## ZrBrCl (P21/m)
r²SCAN+D3(BJ) results
hole effective mass (harmonic mean over directions): 0.898 mₑ

## Al5GaNP3As2 (Pm)
r2SCAN results
hole effective mass (harmonic mean over directions): 0.303 mₑ
mixing energy relative to Ga6NP3As2 and Al6NP3As2 in the Pm structure: 16.80 meV per atom

## CuSn2GaO4 (C2/m)
r²SCAN+D3(BJ)-ATM results
hole effective mass (harmonic mean over directions): 1.013 mₑ

## GeBi2S4 (R-3m), nanosheet, 1-layer
rVV10 results
hole effective mass (harmonic mean over directions): 0.991 mₑ